DFT results

We ran DFT-HSE06 on an In dangling bond (backed by two P and one O) with Si in place of the In near the interface of HfO2 on In-terminated InP(001) (interface 2: InP(001)/HfO₂, lower InP face, cation termination, 1.0 Å into InP) (remark: one site in one model; shallow levels aren't counted) and found that its stable charge state across the InP band gap is 2 e.